{"compound": "PuB12", "space_group": "Fm-3m", "system": "(001) surface, 7.4 Å film", "method": "PBEsol", "surface formation energy [J/m²]": 4.12}
{"compound": "Hg2ZnTe3", "space_group": "P3m1", "system": "(11-20) surface, 6.7 Å film", "method": "PET-OMAD-S (machine-learned potential)", "surface formation energy [J/m²]": 0.20}